Sr₁₅Co₈SnNb₈O₄₈(010) in #5, no spin / r2SCAN+U (remark: may be polar) / E_surf: 1.38 J m-2
Ti₄RuHg in #123 / PBEsol / formation energy from the elements: -0.33 eV per atom
Cr₂GeO₆ in #136 / r²SCAN / maximum atomic magnetic moment μ_max: 1.80 Bohr magnetons / saturation magnetization: 0.55 T / min(E_non-FM) − E_FM: 31 meV per magnetic atom
Ge₃SbTe₆ in #11 / r2SCAN+rVV10 / bulk elastic modulus: 28 GPa
Zn₃In₂Se₆ in #8 / r2SCAN+rVV10 / theoretical band gap E_g: 1.28 eV
Zr₂Al₃(331) in #43 / r2SCAN+rVV10 / E_surf: 2.09 J m-2
CdAl₄Sb₄S in #160 / r2SCAN+rVV10 / average volume per atom: 28.3 Å³/atom
ZrSe₂ in #164, Mo_Zr / the study of a defect in HSE06 (with r2SCAN+rVV10's lattice and size correction) / HSE06 acceptor ionisation energy of the defect, measured from the top of the valence band: 0.21 eV / deepest defect transition level measured from the nearer of the VBM and CBM (HSE06): 0.21 eV
Li₄Sr₃Si₂N₆ in #12 / r2SCAN+rVV10 / smallest vertical gap to the next band up among states near the conduction band edge: 0.91 eV / lightest principal electron mass: 0.33 m0 / effective electron mass m_n* in the direction of largest mass: 3.51 m0 / energy of the lowest opposite-spin conduction state above the conduction band minimum: 0.00 eV / interband spacing to the next-higher band at the electron band edge: 1.48 eV / minimum splitting between the top two valence bands near the VBM: 0.19 eV
Pb₇GaTi₈O₂₄ in #99 / r²SCAN / bulk elastic modulus: 72 GPa
SrAu₄Cd₂(103) in #139 / r²SCAN / E_surf: 0.85 J m-2
NbCuGa in #38 / r²SCAN / r²SCAN adsorption energy of F: -2.057 eV
SrMg11Pt in C2/m / r²SCAN / bulk elastic modulus: 43 GPa
TbGeBi in #63 / r2SCAN+rVV10 / density: 9.67 g/cm3 / decomposition energy ΔE_d (compound minus competing phases): 62 meV atom⁻¹ / density of states at the Fermi level: 0.31 per eV per atom
V₆₄RhAl₃₁C₃₂ in #187 / PBEsol / net magnetic moment μ: 0.00 μB/atom
Ta₂Nb₆W in #2 / r²SCAN / formation energy from the elements: -0.01 eV per atom
TaMn₂ Laves phase(10-11) / r²SCAN / E_surf: 2.66 J m-2
Li4Cr2Ti3V3O16 in Cm / r2SCAN+U / density: 4.07 g/cm3 / decomposition energy ΔE_d (compound minus competing phases): 29 meV atom⁻¹
Rb3Br2Cl in P-3m1 / r2SCAN+rVV10 / shear modulus of elasticity: 12 GPa / elastic modulus: 30 GPa
Sn(SCN)F in #62 / the study of doping limits (r2SCAN+rVV10, against HSE06's band edges) / n-type doping limit below the conduction band minimum: 1.99 eV
Ag2HgGeTeSe3 in Cm, (001) surface / r²SCAN / E_surf: 0.23 J m-2
InSbSe(010) in #6 / RPBE (remark: on (010), C next to In, O to In and Sb) / RPBE energy barrier for dissociative chemisorption of CO₂(g): 2.035 eV / RPBE transition-state energy for CO₂ dissociation: 2.03 eV
TaMoN in P4/nmm / r²SCAN / net magnetic moment μ: 0.00 μB/atom
ScWSi(10-11) in #189 / r²SCAN / E_surf: 2.06 J m-2
24R-SiC / HSE06 / theoretical band gap E_g: 2.61 eV [measured: band gap 2.73 eV (24R, indirect, exciton energy gap, free-exciton binding energy not added, low temperature, optical absorption and luminescence)]
Fe₃Zn in #225 / r²SCAN / formation energy from the elements: 0.04 eV per atom
Ni₅ZrO₄(BO₃)₂ in #26 / r2SCAN+U / formation energy E_f of the most favorable swap defect between two different elements: -1.63 eV
Gd₃SbO₇ in #63, face: (0 1 1), rich: Sb / r²SCAN / surface energy of the most stable (011) termination in the Sb-rich limit: 1.00 J m-2
CaLaCu4 in Immm, (112) surface / r²SCAN / E_surf: 0.92 J m-2
Ag₁₆GaAl₁₅Te₈Se₂₄(1-32) in #1 / r²SCAN / E_surf: 0.37 J m-2
NiO in Fm-3m, (100) surface / HSE06, as a correction to r2SCAN+U+rVV10 / HSE06 ionisation potential (IP): 5.73 eV / HSE06 electron affinity of the most stable surface: 1.19 eV [measured: NiO (Fm-3m): ionisation energy 5.4 eV, electron affinity 1.8 eV (given as conduction band level)]
β-USi2 in P6/mmm, no spin / r²SCAN / density: 9.33 g/cm3 / cohesive energy E_c: 5.19 eV per atom / density of states at the Fermi level: 2.01 per eV per atom [measured: USi2 (β, hexagonal, P6/mmm): density 9.25 g/cm³ (theoretical density)]